With r2SCAN meta-GGA, we obtain for an In atom (bonded to 4 O and 1 H; to 5 O without the defect; 1.97 Å from the defect) at an O vacancy holding one H (charge -1; as H on metal; the missing O was bonded to 2 In and 1 Ga; nearest metals Ga at 1.9 Å, In at 2.2 Å, In at 2.3 Å, In at 3.0 Å and In at 3.6 Å) in amorphous In-Ga oxide (In:Ga = 2:1) (remark: such values missed their lab check, which had only other elements; a learned potential made the glass; it may ionize in a larger cell; metals trap two of the electrons, and in HSE06 such forms are almost never as stable as charge +1; includes a lasting rearrangement of the glass) a C_Q(¹¹⁵In) of -177 MHz and an asymmetry parameter of the nuclear quadrupole interaction of 0.72.